| compound | symmetry | theory | bulk modulus B [GPa] | measured |
|---|---|---|---|---|
| AuSr2O2I | No. 166 | PBEsol | 49 | - |
| InAgAu2 | No. 123 | PET-MAD-S 1.6 (machine-learned potential) | 84 | - |
| cubic cadmium(II) telluride | - | PBEsol | 42 | bulk modulus 42.5 GPa (zincblende, ultrasonic) |
| YLa5O9 | No. 157 | SevenNet-0 (machine-learned potential) | 106 | - |
| AlGa3In3P7 | No. 160 | PET-MAD-S 1.6 (machine-learned potential) | 72 | - |
| ordered In0.5Ga0.5S0.25Te0.25Se0.5 | No. 6 | HSE06+D3(BJ) | 31 | - |
| AlAgSiS4 | No. 82 | N12 | 42 | - |
| BaSr2La | P4/mmm | r2SCAN | 14 | - |
| AlAuO2 | No. 33 | SevenNet-0 (machine-learned potential) | 46 | - |
| TaReMoP3 | Cm | PBEsol | 240 | - |
| Ti4NiPt3Ge4 | P-43m | PET-OMAD-S (machine-learned potential) | 156 | - |
| ordered Mg0.25Cd0.5Hg0.25S0.25Se0.75 | No. 6 | PBEsol | 52 | - |
| Z-phase CrTaN | No. 129 | HSE06 | 333 | - |
| YNbO4 (yttrium orthoniobate) | No. 13 | r2SCAN | 162 | - |
| Bi2SSeTe | P21/m | LDA | 36 | - |
| AlNiTa4 | No. 97 | MACE-MPA-0 (machine-learned potential) | 206 | - |